Calculated properties

Within r²SCAN+rVV10, one CH4 molecule in amorphous GeS2 (at one cell's bottleneck, centred 2.38 Å from the nearest atom of the undisturbed glass, closest contact H to S 2.37 Å, at the transition state) (remark: a learned potential made the glass; the top is approximate, as no saddle converged) is found to have a 7th highest harmonic frequency of the guest (host atoms fixed) of 1320 1/cm, a 8th highest harmonic frequency of the guest (host atoms fixed) of 1310 1/cm, a 9th highest harmonic frequency of the guest (host atoms fixed) of 1310 1/cm, a 10th highest harmonic frequency of the guest (host atoms fixed) of 410 1/cm, a 11th highest harmonic frequency of the guest (host atoms fixed) of 340 1/cm and a 12th highest harmonic frequency of the guest (host atoms fixed) of 320 1/cm. A Mn_{Si} center in zircon-type ZrSiO4 was studied in r²SCAN with HSE06 band edges (remark: this method missed its lab check), where its lowest thermodynamically stable charge state equals -2 e. Within DD-PBE0 on HSE06 geometries, a Cd_{Al} center in alpha-aluminum oxide (space group R-3c) (charge 0, spin 1/2, about C1 symmetry, nucleus: Al with 6 O at 1.84 to 1.97 Å, 1.89 Å from the atom with the most spin) is found to have an aluminum-27 nuclear quadrupole coupling eQV_zz/h of -2.88 MHz and a Voronoi atomic spin population ρ of -0.004 electrons. Within LAK on r²SCAN geometries, an O atom (bonded to 2 In and 2 Zn; 3.01 Å from the defect) at interstitial H (charge -1; as H on metal; nearest metals In at 1.8 Å, Zn at 2.6 Å, In at 3.1 Å, Zn at 3.1 Å and Zn at 3.1 Å) in non-crystalline In-Zn oxide of metal composition In:Zn = 1:1 (remark: such values missed their lab check; a learned potential made the glass; usually not the lowest form at this charge) is found to have a C_Q(¹⁷O) of -2.11 MHz. gaseous VOF2 (name: difluorooxovanadium) was studied in binary-encounter-Bethe (BEB) theory on G0W0 levels//ωB97X-D3(BJ) (remark: not checked against measurements), where its peak total electron-impact ionisation cross-section equals 7.11 Å² and its electron kinetic energy at the ionisation cross-section peak (E_peak) equals 110 eV. Within HSE06//r²SCAN+rVV10, initially bare InP(110), after adsorbing 1.4 N per nm² (1.47 nm² cell) (remark: a rebuilt layer, which a real surface needn't reach; r2SCAN+rVV10 missed its lab check on level shifts; this coverage is unstable against its neighbours, or a lower structure was missed) is found to have a valence band maximum of the slab's upper half relative to vacuum of -5.94 eV and a vacuum-referenced CBM projected on the upper half of the slab of -4.07 eV. Within r2SCAN, a P_{i} center in cubic Mo3Al (space group Pm-3n) (under 1 bar of P2, if no compound forms) (remark: not checked against measurements) is found to have a log₁₀ solubility of P (P/host atomic ratio) at 100 °C of -50.4, a log₁₀ solubility of P (P/host atomic ratio) at 400 °C of -29.9 and a log₁₀ solubility of P (P/host atomic ratio) at 800 °C of -20.3. Within r²SCAN on r²SCAN+rVV10 geometries, a C atom (bonded to 3 H and C; one of 6 alike) of intact adsorbed Mo(NtBu)2(NMe2)2 on clean Cu(111) (coverage 0.67 per nm²) (remark: the hole is probably overscreened in this small cell; a charge-transfer final state, so the main line may lie higher) is found to have a q_Bader(C) with the core hole (hole charge included) of -1.09 e and a Bader electron gain ΔN of the adsorbate in response to core ionization (overestimates the transferred charge) of 0.63. an O vacancy near the interface of HfO2/SiO2 on Si(001) (model 2) (4.6 Å into the amorphous HfO2 from interface 3, the second interface of SiO2 with HfO2, at a site bonded to 3 Hf) was studied in HISS (remark: one site in one model; shallow levels aren't counted; a lower structure may be missing), where its stable defect charge state q from VBM to CBM of Si equals 2 e. an O vacancy with added 2 F near the interface of SiO2 on Si(001) (model 2) (0.8 Å into the Si from interface 1) was studied in r2SCAN (remark: one site in one model; not checked against measurements), where its binding energy (positive if bound) relative to 2 separate atoms of interstitial F 7.2 Å into the Si (Fermi level at the VBM of Si) equals 3.12 eV, its binding energy (positive if bound) relative to 2 separate atoms of interstitial F 7.2 Å into the Si (Fermi level at mid-gap of Si) equals 3.88 eV and its binding energy (positive if bound) relative to 2 separate atoms of interstitial F 7.2 Å into the Si (Fermi level at the CBM of Si) equals 3.66 eV. Within HSE06, the Ge_{Y}-Ge_{Y} associate in cubic yttria (in its lowest form at each charge) (remark: not checked against measurements) is found to have a min eig(P_ij), elastic dipole tensor, q = +2, E_F − E_VBM = 0 (positive for expansion) of -24.0 eV, a middle principal elastic dipole moment at charge +2, Fermi level at VBM (sign convention: positive expands the crystal) of -19.7 eV and a maximum eigenvalue of the elastic dipole tensor P_ij for q = +2 and E_F = E_VBM (positive = expansive) of -11.4 eV. A C atom (in C5H7NiO2; bonded to O and 2 C; one of 2 alike) of the adsorbed product of the step Si-H* + Ni(acac)2 → Si-Ni(acac)* + Hacac on H–Si(100)(2×1) with one Si–H bond per dimer atom (coverage 0.85 per nm²) was studied in r²SCAN ΔSCF on r²SCAN+rVV10 geometries (remark: its lab check passed, but had no case like this; the product may have lower forms; less sure, as electrons probably drifted into a level that the hole pulls down), where its E_B(C 1s) (adsorbate-free surface E_vac = 0, calibrated to one experimental line) equals 290.75 eV. Within rev-vdW-DF2 with HSE06 band edges, a Mg_{Ti} center in rhombohedral BTO (space group R3m) (with the pure elements as reservoirs) (remark: not checked against measurements) is found to have a formation energy (E_F = E_g/2) of 3.43 eV and a favoured charge state with the Fermi energy at the middle of the band gap of -2 e. The Be_{Ga}-Cl_{O} associate in beta-gallium(III) oxide (space group C2/m) (in its lowest form at each charge) was studied in HSE06 (remark: the supercell may bias an open shell's anisotropy; not checked against measurements), where its min eig(P_ij), elastic dipole tensor, q = +1, E_F − E_VBM = 0 (positive for expansion) equals 1.3 eV, its middle principal elastic dipole moment at charge +1, Fermi level at VBM (sign convention: positive expands the crystal) equals 3.1 eV and its maximum eigenvalue of the elastic dipole tensor P_ij for q = +1 and E_F = E_VBM (positive = expansive) equals 6.7 eV. B on Al's site in Al4Sb3As (space group P-43m) (an ordered alloy) was studied in r²SCAN+rVV10 with HSE06 band edges, where its only stable charge state q equals 0.00 e. a bilayer of H-MoSeTe (Se-Mo-Te from the bottom) in AbA CaC stacking (sites lettered from the bottom, anions in capitals) was studied in optB86b-vdW (remark: not checked against measurements), where its dipole potential step (upper vacuum relative to lower vacuum) equals 1330.4 mV, its rigid-layer shear mode frequency equals 15.3 1/cm and its LB mode frequency (rigid-layer approximation) equals 26.9 1/cm. The Ca_{La}-H_{i} associate in rhombohedral perovskite LAO (charge 0) was studied in r2SCAN (remark: such values missed their lab check), where its O 1s binding energy shift from the defect-free crystal in the initial-state approximation, for one atom 1.9 Å from the defect centre (lower value of 2 site types at this distance) equals 0.15 eV, its initial-state ΔE_B(O 1s) w.r.t. perfect crystal (one atom at r = 1.9 Å from defect center, higher-valued of 2 site types at this r) equals 1.69 eV, its defect-induced change in the 1s binding energy of one oxygen atom 2.3 Å from the center of the defect (initial-state model, relative to the perfect crystal) equals -0.11 eV, its defect-induced change in the 1s binding energy of one oxygen atom 2.6 Å from the center of the defect (initial-state model, relative to the perfect crystal) equals -0.06 eV, its defect-induced change in the 1s binding energy of one oxygen atom 2.7 Å from the center of the defect (initial-state model, relative to the perfect crystal) equals -0.14 eV and its defect-induced change in the 1s binding energy of one oxygen atom 2.8 Å from the center of the defect (initial-state model, relative to the perfect crystal) equals -0.16 eV. boundary diffusion of Sc in hcp Ru along the (11-21)[1-100] symmetric tilt boundary was studied in PBEsol (remark: the same calculation in r2SCAN missed its lab check), where its relative energy of substitutional Sc, referenced to the most stable Sc state there equals 0.00 eV and its energy of the Sc_Ru–V_Ru pair relative to the most stable Sc state there equals 1.48 eV. Within r2SCAN, ZrO2:La (6.25 cat%) in the monoclinic P21/c phase with compensating V_O on 1.56% of sites (clamped to the polar phase's (111) plane at +1% biaxial strain, in its own lowest orientation, one quasi-random Zr30La2O63 cell) (remark: not checked against measurements) is found to have a relative energy with respect to the ferroelectric Pca2_1 film of 27.7 meV per formula unit. Within transition-state theory on RPBE//r²SCAN+rVV10, the reaction H2S(g) → SH* + H* (dissociative adsorption; SH goes to the In atom and H to the As atom) at two bonded surface atoms (bare In and bare As) on clean InAs(110) (1.57 nm² cell) (remark: r2SCAN+rVV10 missed its lab check on barriers) is found to have a log10 r (r in s⁻¹ per free site), from the gas phase at 1 Torr and 400 °C of -2.7, a log10 r (r in s⁻¹ per free site), from the gas phase at 1 Torr and 550 °C of -1.7, a log10 r (r in s⁻¹ per free site), from the gas phase at 1 Torr and 700 °C of -1.0 and a log10 of the rate constant in s⁻¹ from the adsorbed state at 400 °C of 6.2. Within transition-state theory on HSE06-D3(BJ)//r²SCAN+rVV10 with a ωB97M-V cluster correction, the reaction O-WF4(OH)* + H2O → O-WF3(OH)2* + HF (co-reactant's ligand exchange; following O-H* + WF6 → O-WF5* + HF and then O-WF5* + H2O → O-WF4(OH)* + HF; the grafted W is bonded to one O of the surface) on α-cristobalite SiO2(101) with a single-silanol surface concentration of 4.9 × 10¹⁴ cm⁻² (1.63 nm² cell) (remark: r2SCAN+rVV10 missed its lab check on barriers) is found to have a log10 of the barrier-crossing rate in s⁻¹ per vacant site from the gas phase at 100 °C and 1 Torr of -6.8, a log10 of the barrier-crossing rate in s⁻¹ per vacant site from the gas phase at 200 °C and 1 Torr of -5.0, a log10 of the barrier-crossing rate in s⁻¹ per vacant site from the gas phase at 300 °C and 1 Torr of -3.9, a log10 of the barrier-crossing rate in s⁻¹ per vacant site from the gas phase at 400 °C and 1 Torr of -3.1, a log10 of the rate constant (s⁻¹) for reaction from the adsorbed state at 100 °C of -5.7 and a log10 of the rate constant (s⁻¹) for reaction from the adsorbed state at 200 °C of -1.8. An O atom (bonded to 2 Ga and 1 Zn at 1.87 to 1.96 Å) in non-crystalline Ga-Zn oxide of metal composition Ga:Zn = 5:1 (defect-free, quenched sample 5) was studied in r²SCAN with semicore states (remark: such values missed their lab check; a learned potential made the glass; the sign means little, as η is near 1), where its C_Q(¹⁷O) equals -3.75 MHz. an antiparallel bilayer of GaSe-type AlSe on PtSe2 midway between AbC AccA and AbC BaaB stacking (sites lettered from the bottom, anions in capitals, strained to a common lattice) was studied in HSE06-D3(BJ) on r²SCAN+rVV10 geometries (remark: not checked against measurements; sensitive to the layer spacing, which this method didn't relax), where its energy relative to AbC AccA stacking equals 27.60 meV per unit cell. Mg-doped cubic BN (F-43m) with 3.12% of the B sites substituted (2.7×10²¹ cm⁻³) (periodic array of neutral dopants, at the undoped r2SCAN lattice) was studied in r2SCAN (remark: not checked against measurements), where its mean linear strain ε_lin if the fixed-cell constraint were released equals 0.890 %, its lattice strain Δa/a_0 normalised by the number of dopant atoms per unit volume equals 3.35 Å³ and its calculated strain-only band gap change ΔE_g on doping equals -0.035 eV.